monoclinic hafnium dioxide (P2₁/c, No. 14), pair made of a Sr-for-Hf substitution and a Ta-for-Hf substitution, charge -2, spin 1/2, about C1 symmetry, nucleus: Hf with 7 O at 2.05 to 2.23 Å, 3.4 Å from the atom with the most spin / r²SCAN on HSE06 geometries / spin density integrated over the atom's Voronoi cell 0.010 electrons
4H-silicon carbide (P6₃mc, No. 186), interstitial Mo atom, 4H polytype, charge +1, spin 1/2, about C3v symmetry, nucleus: Si with 4 C at 1.83 to 1.88 Å, 3.99 Å from the atom with the most spin, mean of 3 alike / PBEsol on HSE06 geometries / spin density integrated over the atom's Voronoi cell 0.007 electrons